{"compound": "La2Ag2Al3", "space_group": "C2/m", "method": "DFT (r2SCAN)", "absorption cross section per unit volume of a small sphere in water from 400 to 700 nm [μm²/μm³]": 18, "absorption cross section per unit volume of a small sphere in water from 700 to 1350 nm [μm²/μm³]": 5.0}
{"compound": "monoclinic AgZn4Ga", "space_group": "#12", "method": "DFT (r2SCAN)", "absorption cross section per unit volume of a small sphere in water from 400 to 700 nm [μm²/μm³]": 8.1, "absorption cross section per unit volume of a small sphere in water from 700 to 1350 nm [μm²/μm³]": 2.3}